Simulation summary

* B diffusion along the (11-23)[1-100] symmetric tilt grain boundary in hcp Ru: GGA-PBEsol (remark: the same calculation in r2SCAN missed its lab check) Arrhenius activation energy for diffusion along [1-100], including any point-defect formation term 1.42 eV, Arrhenius activation energy for diffusion along [11-2-2], including any point-defect formation term 1.72 eV, change in diffusion activation energy from bulk to boundary (direction of lowest activation energy) -0.39 eV, Qgb,min − Q_bulk + E_seg -2.65 eV
* migration of cobalt in the plane of the coincidence interface between Rh(111) and the Ti-terminated (111) face of TiN, 16:13 supercell match, relative rotation 13.9°, with the strain (-0.4% and -0.4%) applied to TiN: r2SCAN meta-GGA (remark: this method missed its lab check; an idealized interface) Arrhenius activation energy for diffusion along [-101], including any point-defect formation term 3.13 eV, Arrhenius activation energy for diffusion along [1-21], including any point-defect formation term 3.13 eV, change in diffusion activation energy from bulk to boundary (direction of lowest activation energy) -0.31 eV, Qgb,min − Q_bulk + E_seg -0.33 eV
* W diffusion along the Σ3 (111)[1-10] symmetric tilt grain boundary in bcc Mo: r2SCAN meta-GGA (remark: this method missed its lab check) Arrhenius activation energy for diffusion along [1-10], including any point-defect formation term 2.50 eV, Arrhenius activation energy for diffusion along [11-2], including any point-defect formation term 2.51 eV, change in diffusion activation energy from bulk to boundary (direction of lowest activation energy) -2.21 eV, Qgb,min − Q_bulk + E_seg -2.20 eV
* migration of bismuth in the plane of the coincidence interface between Cu(111) and the N-terminated (111) face of TiN, 4:3 supercell match, relative rotation 30°, with the strain (-2.4% and -2.4%) applied to TiN: r2SCAN meta-GGA (remark: this method missed its lab check; an idealized interface) Arrhenius activation energy for diffusion along [-101], including any point-defect formation term 1.27 eV, Arrhenius activation energy for diffusion along [1-21], including any point-defect formation term 1.27 eV, change in diffusion activation energy from bulk to boundary (direction of lowest activation energy) -0.19 eV, Qgb,min − Q_bulk + E_seg -0.41 eV
* diffusion of F in the plane of the coincidence interface of Cu(111) with Si-terminated 3C-SiC(111), 13:9 supercell match, relative rotation 13.9°, with the strain (-1.4% and -1.4%) applied to SiC: GGA-PBEsol (remark: the same calculation in r2SCAN missed its lab check; an idealized interface) Arrhenius activation energy for diffusion along [-101], including any point-defect formation term 2.34 eV, Arrhenius activation energy for diffusion along [1-21], including any point-defect formation term 2.34 eV, change in diffusion activation energy from bulk to boundary (direction of lowest activation energy) 1.13 eV, Qgb,min − Q_bulk + E_seg -1.06 eV
* diffusion of Pd along the Σ11 (113)[1-10] symmetric tilt GB in fcc Cu: GGA-PBEsol (remark: the same calculation in r2SCAN missed its lab check) Arrhenius activation energy for diffusion along [1-10], including any point-defect formation term 1.49 eV, Arrhenius activation energy for diffusion along [33-2], including any point-defect formation term 1.95 eV, change in diffusion activation energy from bulk to boundary (direction of lowest activation energy) -0.72 eV, Qgb,min − Q_bulk + E_seg -0.84 eV
* Nb diffusion along the coincidence interface of Ru(0001) with Ti-terminated TiN(111), matched at 16:13 surface cells, rotated by 13.9°, TiN strained by 0.3% and 0.3%: GGA-PBEsol (remark: the same calculation in r2SCAN missed its lab check; an idealized interface) Arrhenius activation energy for diffusion along [2-1-10], including any point-defect formation term 4.50 eV, Arrhenius activation energy for diffusion along [01-10], including any point-defect formation term 4.50 eV, change in diffusion activation energy from bulk to boundary (direction of lowest activation energy) -0.83 eV, Qgb,min − Q_bulk + E_seg -1.03 eV
* Si diffusion in Rh (bulk): RPBE (remark: the same calculation in r2SCAN missed its lab check) Qd, including any defect formation 2.62 eV
* W diffusion along the coincidence interface of Mo(110) with Si-terminated 3C-SiC(111), 6:5 supercell match, relative rotation 19.5°, with the strain (2.3% and 0.2%) applied to SiC: GGA-PBEsol (remark: the same calculation in r2SCAN missed its lab check; an idealized interface; may depend on the cell's width) Arrhenius activation energy for diffusion along [-111], including any point-defect formation term 3.43 eV, Arrhenius activation energy for diffusion along [1-12], including any point-defect formation term 3.43 eV, change in diffusion activation energy from bulk to boundary (direction of lowest activation energy) -1.05 eV, Qgb,min − Q_bulk + E_seg -1.04 eV
* B GB diffusion, Σ13 (510)[001] symmetric tilt boundary in bcc W: r2SCAN meta-GGA (remark: this method missed its lab check) Arrhenius activation energy for diffusion along [001], including any point-defect formation term 3.16 eV, Arrhenius activation energy for diffusion along [1-50], including any point-defect formation term 4.58 eV, change in diffusion activation energy from bulk to boundary (direction of lowest activation energy) 1.46 eV, Qgb,min − Q_bulk + E_seg -3.35 eV
* C diffusion along the coincidence interface of Rh(111) with N-terminated wurtzite AlN(000-1), matched at 4:3 surface cells, rotated by 30°, AlN strained by -0.1% and -0.1%: r2SCAN meta-GGA (remark: this method missed its lab check; an idealized interface) Arrhenius activation energy for diffusion along [-101], including any point-defect formation term 1.30 eV, Arrhenius activation energy for diffusion along [1-21], including any point-defect formation term 1.30 eV, change in diffusion activation energy from bulk to boundary (direction of lowest activation energy) -0.31 eV, Qgb,min − Q_bulk + E_seg -0.74 eV
* diffusion of Co along the fcc Ir Σ5 (310)[001] symmetric tilt GB: GGA-PBEsol (remark: the same calculation in r2SCAN missed its lab check) Arrhenius activation energy for diffusion along [001], including any point-defect formation term 2.02 eV, Arrhenius activation energy for diffusion along [1-30], including any point-defect formation term 2.51 eV, change in diffusion activation energy from bulk to boundary (direction of lowest activation energy) -2.34 eV, Qgb,min − Q_bulk + E_seg -2.50 eV
* diffusion of Mo along the Rh(111)–α-Al2O3(0001) coincidence boundary, Al2O3 being Al-terminated, 3:1 supercell match, relative rotation 30°, with the strain (-2.2% and -2.2%) applied to Al2O3: GGA-PBEsol (remark: the same calculation in r2SCAN missed its lab check; an idealized interface; the cell's two interfaces act on each other across the thin layer) Arrhenius activation energy for diffusion along [-101], including any point-defect formation term 2.85 eV, Arrhenius activation energy for diffusion along [1-21], including any point-defect formation term 2.85 eV, change in diffusion activation energy from bulk to boundary (direction of lowest activation energy) -1.38 eV, Qgb,min − Q_bulk + E_seg -1.67 eV
* H lattice diffusion in bcc Nb: r2SCAN meta-GGA (remark: this method missed its lab check) Qd, including any defect formation 0.15 eV
* GB diffusion of C in fcc Ag, Σ9 (221)[1-10] symmetric tilt boundary: GGA-PBEsol (remark: the same calculation in r2SCAN missed its lab check) Arrhenius activation energy for diffusion along [1-10], including any point-defect formation term 0.26 eV, Arrhenius activation energy for diffusion along [11-4], including any point-defect formation term 0.89 eV, change in diffusion activation energy from bulk to boundary (direction of lowest activation energy) -0.68 eV, Qgb,min − Q_bulk + E_seg -1.09 eV
* diffusion of Mg along the Σ11 (113)[1-10] symmetric tilt GB in fcc Al: r2SCAN meta-GGA (remark: this method missed its lab check) Arrhenius activation energy for diffusion along [1-10], including any point-defect formation term 1.12 eV, Arrhenius activation energy for diffusion along [33-2], including any point-defect formation term 1.51 eV, change in diffusion activation energy from bulk to boundary (direction of lowest activation energy) -0.32 eV, Qgb,min − Q_bulk + E_seg -0.46 eV